Calculated properties

When a neutral vanadium-on-molybdenum antisite in rhombohedral MoVTaC$_2$ (No. 160) (supercell size: 35 atoms) is calculated with HSEsol, the D(E) averaged from about 0.4 eV below to about 0.4 eV above E$_F$ is 0.473 states/eV per atom. We ran HSE06+D3 on monoclinic CdCaI$_4$ (No. 12) and found that its mean interlayer distance is 7.133 Å. When the Ti$_{Co}$ defect in L12-ordered Pt$_3$Co (with 25% titanium) is calculated with HISS, the D(E) averaged from about 0.4 eV below to about 0.4 eV above E$_F$ is 0.399 states/eV per atom, the spin polarisation near the Fermi level is 0.32 %, the total magnetic moment per cell is 11.36 μ_B and the maximum local spin moment is 2.579 μ_B. We ran PET-MAD-S 1.6 (machine-learned potential) on monoclinic PtPd$_3$La$_6$Ge$_4$ (No. 5) and found that its average volume per atom is 25.4 Å³ per atom. We ran PBEsol on tetragonal BaSe$_2$S (No. 113) and found that its average volume per atom is 26.4 Å³ per atom. Experiment gives Mg0.5Zn0.5O (alloy) a band gap of 4.5 eV (film, metastable solid solution). We ran LDA on an orthorhombic ordered Mg$_{0.5}$Zn$_{0.5}$O(100) slab (No. 59) (7.5 Å thick film) and found that its calculated band gap is 0.68 eV. We ran PET-MAD-S 1.6 (machine-learned potential) on the neutral v$_{Nb}$ defect (site 4 of 4) in orthorhombic ordered Ta$_{0.25}$Nb$_{0.75}$As$_{0.125}$P$_{0.875}$ (No. 38) (pure-element reservoirs, 32-atom supercell) and found that its ΔE$_f$ is 2.88 eV. We ran r2SCAN on a tetragonal RuCs$_2$O$_2$Cl$_4$(100) slab (No. 139) (14.5 Å thick film) and found that its CBM depth below vacuum is 5.19 eV.